First-principles data

EtSH adsorbed on GaAs(100)-(2×2), ending in As dimers with one H each, coverage 0.78 per nm², intact by r2SCAN+rVV10 → shortest nonbonded distance from adsorbate S to surface As 3.70 Å